DFT results

reaction Rh(CH2CHCH2)(CO)2* → Rh(CH2CHCH2)(CO)* + CO* on Si-terminated MnP-type RhSi(011) (axes b < a < c) precovered with 7.6 I per nm², surface cell area 1.58 nm² | rev-vdW-DF2 | d(Rh–C) at the transition state for the bond being cleaved: 2.80 Å | abs(ν$_{imag}$) at the TS, rigid slab: 73 cm^-1 | transition-state net Bader charge of the adsorbate: 0.00 e | zero-point energy correction to the forward activation energy: -0.05 eV